{"formula": "ScAlN2", "sg": "P4/mmm", "xc": "DFT-LDA", "theoretical widest gap near the Fermi level [eV]": 0.588, "theoretical gap between filled and empty levels [eV]": 0.588}
{"formula": "AlBP2", "sg": "C2/m", "case": "(100) surface, 5.9 Å film", "xc": "PBE+D3", "work function [eV]": 5.03}
{"formula": "zinc-blende ZnSe", "sg": "F-43m", "xc": "r2SCANh", "theoretical band gap [eV]": 2.60, "experimental value": "band gap 2.82 eV (zincblende, direct)"}
{"formula": "beta-silicon nitride (0001)", "case": "t_film = 5.9 Å", "xc": "non-SCC DFTB (tight binding)", "surface energy [J/m2]": 1.60, "experimental value": "Si3N4 (phase not stated): mean surface energy 1.8 J/m² (clean powder surface)"}